DFT results

Formula; Theory; Remark; Result
I-42d AgGaSe2(110) on I-42d CdSiAs2(110), fit 3; r2SCAN+rVV10; -; "W_sep 0.63 J/m2; shortest cross-interface distance d_min 2.36 Å; interfacial dipole 0.16 eV"
F-43m InSb(110) on F-43m CdTe(110); r2SCAN+rVV10; -; "W_sep 0.89 J/m2; shortest cross-interface distance d_min 2.78 Å; interfacial dipole -0.12 eV"
R-3m Bi2GeTe4(0001) on P-1 HfZrO4(001) [baddeleyite (001)]; r2SCAN+rVV10; -; "W_sep 0.36 J/m2; shortest film–substrate distance 2.99 Å; interfacial dipole -0.34 eV"
film of cobalt disilicide (110) on tin tungstate (010); r2SCAN+rVV10; this method failed a lab check: work of separation; W_sep 0.63 J/m2
film of osmium diantimonide (110) on AlInP2(112) [zincblende (110)]; r2SCAN+rVV10; -; "W_sep 1.19 J/m2; shortest film–substrate distance 2.50 Å; interfacial dipole -0.49 eV"
film of copper germanium telluride (121) on lanthanum gallate (110); r2SCAN+rVV10; this method failed a lab check: work of separation; W_sep 0.77 J/m2
F-43m AlP(111)A on P41212 TeO2(110); r2SCAN+rVV10; -; "W_sep 1.57 J/m2; shortest film–substrate distance 1.71 Å; interfacial dipole -0.02 eV"
Pmc21 AlInN2(010) [wurtzite (10-10)] on R-3m NaInS2(10-14); r2SCAN+rVV10; -; "W_sep 0.90 J/m2; shortest film–substrate distance 2.23 Å; interfacial dipole 0.22 eV"